Calculated properties

According to rVV10, 1T-Ta2CS2 (P-3m1) has an average volume per atom of 16.4 A^3/atom.